DFT results

Task: estimate the r2SCAN result for RbMg4As3 (P4/mmm).
Answer: incompressibility 29 GPa

Q: What does r2SCAN give for the layered LiRhO2(0001) surface?
A: The valence band maximum below the vacuum level is 2.75 eV.

Task: estimate the r2SCAN result for Ba2Sb2O7 (Imma).
Answer: formation energy -2.24 eV atom⁻¹

Task: estimate the DFT (HSE06) result for monoclinic CuO (C2/c).
Answer: HSE06 starting-point band gap for G0W0 2.46 eV